[LAK on r²SCAN geometries] low-density a-InGaZnO4 (ρ = 4.75 g/cm³), Ga atom (bonded to 4 O; 3.96 Å from the defect) at an O vacancy holding one H (charge -1; as H on metal; the missing O was bonded to 1 In and 2 Ga; nearest metals Ga at 1.6 Å, Ga at 1.8 Å, In at 2.3 Å, Zn at 3.2 Å and Zn at 3.2 Å) (remark: such values missed their lab check; a learned potential made the glass; metals trap two of the electrons, and in HSE06 such forms are almost never as stable as charge +1): quadrupole coupling C_Q of ⁷¹Ga = 14.9 MHz